[MS0] RuLaSi₂ (P2₁/m, monoclinic), gold-for-ruthenium substitution, 1 out of 8 (remark: doubtful: it includes the strain energy of another functional's geometry): ΔE_sub = 0.6 eV
[GGA-PBEsol] cubic antiperovskite Ca₃GeO, scandium-for-calcium substitution, 1 out of 24 (remark: doubtful: a reported test of magnetic order or of stability may not show what is said of it): ΔE_sub = 0.5 eV
[r2SCAN+rVV10] GeAs₂Te₄ (R3̄m, rhombohedral), manganese-for-germanium substitution, 1 out of 4 (remark: doubtful): ΔE_sub = -1.0 eV
[HSE] NbHfN₂ (P6̄m2, hexagonal), carbon-for-nitrogen substitution (next to 3 Hf and 3 Nb), 1 out of 24: ΔE_sub = 1.2 eV